Calculated properties

Crystal, System, Functional, Result
gaseous GeCl3(OPh), name: trichloro(phenoxy)germane, ωB97X-D3(BJ), widest angle at germanium between Ge–Cl and Ge–O bonds 111 °
gaseous GeCl3(OtBu), name: (tert-butoxy)trichlorogermane, ωB97X-D3(BJ), widest angle at germanium between Ge–Cl and Ge–O bonds 114 °
gaseous GeCl3(OiPr)⁻, "doublet, anion of: trichloro(isopropoxy)germane", ωB97X-D3(BJ), widest angle at germanium between Ge–Cl and Ge–O bonds 102 °
gaseous GeCl3(O2CH), name: trichloro(formato)germane, ωB97X-D3(BJ), widest angle at germanium between Ge–Cl and Ge–O bonds 154 °; O–Ge–O angle 52 °